* MoFeO3 [R3c], transition: Néel: r2SCAN+U fit to orders mean-field Néel temperature T_N from energy mapping 610 K, Curie–Weiss temperature ΘCW from exchange parameters fitted to magnetic orderings -1158 K